First-principles data

At the HSE06 level, ScNiCu(110) [#107] (11.3 Å film) shows a density of states N(E) averaged over approximately EF ± 0.2 eV of 0.450 states/eV per atom.

According to HSE06, a neutral Sn vacancy in SnGeTe3 [P-31m] (30-atom cell) has a density of states N(E) averaged over approximately EF ± 0.4 eV of 0.272 states/eV per atom.

At the HISS level, SnZnO2(001) [#2] (13.3 Å film) shows a theoretical band gap of 2.75 eV.

At the PBEsol+D3 level, ordered Mg0.8Hg0.2Se0.2Te0.8 [#82] shows a V/N of 31.5 Å^3/atom.

At the MACE-MPA-0 (machine-learned potential) level, a neutral In antisite on the As site (InAs) (site 3 of 5) in ordered In0.875Al0.125As0.625Sb0.375 [#6] (32-atom cell, from the pure elements) shows a formation enthalpy of 1.32 eV.

At the PBEsol level, a Co substitutional on Pt (CoPt) in La2PtPd5 [#55] (1 in 4) shows a length of lattice vector a of 5.865 Å, a unit-cell parameter b of 11.73 Å, a unit-cell parameter c of 4.151 Å, an average distance from the dopant site to its 12 nearest neighbors of 2.905 Å and a relative change in mean atomic volume of -0.457 %.

At the r2SCAN level, chromium diphosphide(100) [#12] (3.5 Å film) shows a density of states N(E) averaged over approximately EF ± 0.2 eV of 0.650 states/eV per atom.

According to r2SCAN+SOC, ZnInAsSe [R3m] has an average electron effective mass of 0.06 m_0.